CaMgTl₂I₆ (space group Pm, no. 6); LDA (VWN) (remark: doubtful: it includes the strain energy of another functional's geometry); alloy formation enthalpy from the P21/m parent compounds CaTlI₃ and MgTlI₃: 5.084 meV/atom